Simulation summary

HNMe2 adsorbed on bare anatase TiO2(101), coverage 0.86 per nm², intact
functional: r2SCAN+rVV10
adsorption energy (negative if bound): -1.51 eV

Ge–Si bond oxidation in Ge(SiH3)(OH)2-SiH3 (SiGe model cluster) by aqueous HO2⁻, multistep oxidation pathway, [etchant] = 1 M, without additional explicit water
functional: B3LYP-D4/C-PCM
remark: this method missed its lab check; with so few waters the separated reactants lie too high, so the etchant seems too reactive; ωB97M-V's barriers for Ge and SiGe are far above those from measured etch rates
Gibbs energy rise at 25 °C (between the two points that set ωB97M-V's barrier): 31.6 kJ/mol

TiN(100) (bare) versus OH-terminated a-SiO2 at 4.1 per nm², initial uptake of (benzene)(1,3-cyclohexadiene)ruthenium after the inhibitor acetylacetone (enol) (100 Pa; a layer with a one-molecule gap in each cell wherever it stays), 10 Pa precursor partial pressure
functional: transition-state theory on rev-vdW-DF2//r2SCAN+rVV10 (no better than guessing on published processes)
remark: this method missed its lab check on sticking probabilities; first steps on ideal surfaces, not a film's selectivity; one patch of a glass that a learned potential made; the limits are for a further step that takes 1 s or no time; the slab has a lower form; this approach missed its lab check on selectivity; uptake on SiO2 may be too low; uptake on TiN(100) is rough
lower limit of log10 of the uptake rate on TiN(100) over that on SiO2 (150 °C): -22.1
lower limit of log10 of the uptake rate on TiN(100) over that on SiO2 (250 °C): -20.0
lower limit of log10 of the uptake rate on TiN(100) over that on SiO2 (350 °C): -18.6
upper limit of log10 of the uptake rate on TiN(100) over that on SiO2 (150 °C): -13.9
upper limit of log10 of the uptake rate on TiN(100) over that on SiO2 (250 °C): -8.5
upper limit of log10 of the uptake rate on TiN(100) over that on SiO2 (350 °C): -4.8

amorphous In-Ga-Zn oxide (In:Ga:Zn = 1:1:4), O atom (bonded to 2 In and 1 Ga; 3.33 Å from the defect) at interstitial H (charge -1; as a hydroxyl; nearest metals Zn at 2.3 Å, In at 2.6 Å, Ga at 2.7 Å, In at 2.8 Å and Ga at 2.8 Å)
functional: HSE06 on r2SCAN geometries
remark: such values missed their lab check; a learned potential made the glass; it may ionize in a larger cell; metals trap two of the electrons, and in HSE06 such forms are almost never as stable as charge +1
quadrupole coupling C_Q of ¹⁷O: 3.34 MHz

gas-phase dissociation AlPhCl2 → AlCl2 + Ph
functional: ωB97M-V//ωB97X-D3(BJ)
remark: not checked against measurements
bond dissociation energy at 0 K: 4.12 eV

amorphous Al2O3 with 7.2 OH/nm², reaction O-H* + MoO2Cl2 → O-MoO2Cl* + HCl at a full inhibitor layer of chlorotrimethylsilane (bound by SiMe3Cl + H* → SiC3H9* + HCl; 2.7 per nm²), 1.11 nm² surface unit cell, gas-phase pressure of 10 Pa
functional: transition-state theory on ωB97M-V//r2SCAN+rVV10
remark: not checked against measurements; one patch of a glass that a learned potential made; the slab has a lower form; with estimated vibrations
Arrhenius activation energy of the reaction from the adsorbed state (400 °C): 0.82 eV
log10 of the rate constant of the reaction from the adsorbed state in s⁻¹ (400 °C): 7.1
log10 of the reverse rate constant in s⁻¹ (400 °C): 8.3
log10 of the reaction probability per collision (400 °C): -6.6

zinc-blende GaP (space group F-43m), interstitial Ga, charge +2, spin 1/2, about Td symmetry, nucleus: Ga with 4 P at 2.33 to 2.47 Å and 1 Ga at 2.87 Å, 2.87 Å from the atom with the most spin, mean of 6 alike
functional: r2SCAN on HSE06 geometries
remark: the isotropic part lacks core polarization; in a test radical the isotropic part was over 25% off the all-electron value
isotropic ⁶⁹Ga hyperfine coupling a: 131 MHz
axial ⁶⁹Ga hyperfine coupling b (A∥ = a + 2b): 3.17 MHz

wurtzite ZnO with 50% Be on the cation sublattice, zero pressure, single Zn24Be24O48 SQS realization, uniform (no nucleation or domain walls) switching through the layered hexagonal structure
functional: DFT (LDA)
remark: the same calculation in r2SCAN+rVV10 missed its lab check; real films switch at far lower fields
intrinsic coercive field from the path's steepest slope (forward): 34.5 MV/cm
intrinsic coercive field from the path's steepest slope (backward): 34.4 MV/cm

ligand-transfer intermediate in the gas-phase reaction ZrF4 + Al(CH3)2Cl → ZrClF3 + Al(CH3)2F, singlet, with both the reactant and the product bonds
functional: PBE0-D3(BJ)//ωB97X-D3(BJ)
remark: not checked against measurements
enthalpy at 298 K relative to the separated reactants: -118.4 kJ/mol

amorphous Ta2O5 with 4.7 OH per nm², reaction MoOCl4 → MoOCl3* + Cl* (with one of the surface's O pulled off it and onto the Mo), 1.27 nm² cell
functional: r2SCAN+rVV10
remark: this method missed its lab check on barriers; a lower path may exist; one patch of a glass that a learned potential made; the slab has a lower form
transition-state energy (relative to the separated reactants): -1.24 eV

organosilicate glass (SiCOH) with CH3/Si = 2/3 (Si27C18O45H54 model), one HF molecule, bottleneck of one cell, d(center–nearest atom) = 1.49 Å in the unperturbed host, guest–host d_min = 1.56 Å for H···O
functional: rev-vdW-DF2 on r2SCAN+rVV10 geometries
remark: not checked against measurements; the glass is a bond-switching model; what the saddle joins is unconfirmed; a lower path may be missing; the top is approximate, as no saddle converged
barrier to permeation (highest point of the easiest path through the glass, relative to the free gas): 0.03 eV
barrier to diffusion (highest point of the easiest path through the glass, relative to the lowest site): 0.52 eV

wurtzite gallium mononitride, point defect Al_i, charge state +3, free-carrier scattering neglected, defect concentration 1 × 10²⁰ cm⁻³
functional: PBEsol (partly with r2SCAN force constants) + T-matrix and Boltzmann transport
remark: the same calculation in r2SCAN missed its lab check on dopants that give free carriers; the defect's scattering is probably a little low
mean phonon-defect scattering rate from the force-constant change alone (1 THz): 0.31 ns⁻¹
mean phonon-defect scattering rate from the force-constant change alone (1.5 THz): 1.9 ns⁻¹
mean phonon-defect scattering rate from the force-constant change alone (2 THz): 8.6 ns⁻¹
mean phonon-defect scattering rate from the force-constant change alone (3 THz): 110 ns⁻¹
mean phonon-defect scattering rate from the force-constant change alone (4 THz): 140 ns⁻¹
mean phonon-defect scattering rate from the force-constant change alone (6 THz): 140 ns⁻¹